Simulation summary

Co (P63/mmc), cleavage through a sheet of Ca on Co sites in the (0001) plane, 4.78 Ca per nm² or 1 per 4 primitive cells of the plane, neutral cell, cut between atomic planes 1.98 Å apart by r2SCAN+rVV10 on rescaled PBEsol geometries (remark: not checked against measurements) → relaxed work of separation (both faces together) 1.866 J/m²
VC (Fm-3m), cleavage on the (100) plane, cut between atomic planes 2.07 Å apart, with V and C outermost on both sides by r2SCAN+rVV10 on r2SCAN geometries (remark: not checked against measurements) → relaxed work of separation (both faces together, in the 1×1 cell) 3.37 J/m², rigid work of separation (both faces together, unrelaxed) 4.23 J/m², peak traction (in rigid separation, estimated at r2SCAN's peak opening) 33.9 GPa
iridium monosilicide (IrSi) (Pnma, no. 62), cleavage fracture on (101) planes, MnP-type cell with c > a > b, cleaved at a 0.98 Å layer spacing, leaving Si atoms topmost on each face by r2SCAN (remark: not checked against measurements) → relaxed work of separation (both faces together, in the 1×1 cell) 4.00 J/m², rigid work of separation (both faces together, unrelaxed) 4.76 J/m², peak traction (in rigid separation) 36.6 GPa, opening at the peak traction 0.51 Å, rigid work of separation per broken bond 0.67 eV
tungsten carbide (WC) (P-6m2, no. 187), cleavage fracture on (01-12) planes, WC prototype, cleavage through the 0.41 Å interlayer gap, complementary C and W terminations by PBEsol on rescaled r2SCAN geometries (remark: not checked against measurements; may be of another magnetic state) → relaxed work of separation (both faces together, in the 1×1 cell) 8.85 J/m², rigid work of separation (both faces together, unrelaxed) 11.01 J/m², peak traction (in rigid separation, estimated at r2SCAN's peak opening) 84.6 GPa
copper (Cu) (Fm-3m, no. 225), (100) cleavage with Ga replacing Cu atoms at the fracture plane, Ga areal density 3.92 nm⁻², i.e. 1 per 4 in-plane primitive cells, uncharged cell, interlayer spacing 1.79 Å at the cut by r2SCAN+rVV10 on r2SCAN geometries (remark: not checked against measurements) → relaxed work of separation (both faces together) 3.77 J/m²
TaN (Fm-3m), cleavage on the (100) plane, with a stepped cut in a cell of 3.11 × 6.22 Å by PBEsol on rescaled r2SCAN geometries (remark: not checked against measurements; may be of another magnetic state; in r2SCAN the structure is unstable, or nearly so, even before it's strained; may depend on the slab's thickness; the clean faces are a reconstruction, which may need heat to form; the slab has begun to turn into another phase) → relaxed work of separation (both faces together, for the lowest structure found in r2SCAN) 2.39 J/m²
iridium (Ir) (Fm-3m, no. 225), cleavage fracture on (110) planes, fracture between adjacent planes of atoms initially 1.36 Å apart by r2SCAN (remark: not checked against measurements; r2SCAN probably overstates the clean faces' magnetism) → relaxed work of separation (both faces together, in the 1×1 cell) 6.35 J/m², rigid work of separation (both faces together, unrelaxed) 6.78 J/m², peak traction (in rigid separation) 40.8 GPa, opening at the peak traction 0.52 Å, rigid work of separation per broken bond 0.74 eV
indium antimonide (InSb) (F-43m, no. 216), cleavage fracture on (111) planes, stepped fracture surface, in-plane cell vectors of 9.27 and 9.27 Å at 60° to each other by HSE06 on r2SCAN geometries (remark: not checked against measurements; may depend on the slab's thickness; may be of another magnetic state) → relaxed work of separation (both faces together, for the lowest structure found in r2SCAN) 1.069 J/m²
ruthenium (Ru) (P6_3/mmc, no. 194), (0001) cleavage with Cu replacing Ru atoms at the fracture plane, Cu areal density 15.79 nm⁻², i.e. 1 per 2D primitive cell, uncharged cell, interlayer spacing 2.13 Å at the cut by r2SCAN+rVV10 on r2SCAN geometries (remark: not checked against measurements) → relaxed work of separation (both faces together) 4.54 J/m²
Rh (Fm-3m), cleavage through a sheet of Cu on Rh sites in the (111) plane, 4.0 Cu per nm² or 1 per 4 primitive cells of the plane, neutral cell, cut between atomic planes 2.19 Å apart by r2SCAN (remark: not checked against measurements; r2SCAN probably overstates the clean faces' magnetism) → relaxed work of separation (both faces together) 4.36 J/m²
potassium tantalate (KTaO3) (Pm-3m, no. 221), cleavage fracture on (100) planes, cubic perovskite, step-terminated cut, periodic cell of 5.64 Å by 5.64 Å in the cleavage plane by r2SCAN+rVV10 on r2SCAN geometries (remark: not checked against measurements; may depend on the slab's thickness) → relaxed work of separation (both faces together, for the lowest structure found in r2SCAN) 2.86 J/m²
molybdenum monocarbide (MoC) (P-6m2, no. 187), cleavage fracture on (0001) planes, WC prototype, cleavage through the 1.41 Å interlayer gap, complementary Mo and C terminations by r2SCAN+rVV10 on r2SCAN geometries (remark: not checked against measurements) → relaxed work of separation (both faces together, in the 1×1 cell) 10.12 J/m², rigid work of separation (both faces together, unrelaxed) 12.35 J/m², peak traction (in rigid separation, estimated at r2SCAN's peak opening) 89.9 GPa